Sr2Rh3Ge (R-3m, rhombohedral) / r2SCAN / DOS at the Fermi level: 0.49 per eV per atom
Rb3LiU2Se6 (C2/m, monoclinic) / r²SCAN+rVV10 / DOS at the Fermi level: 0.20 per eV per atom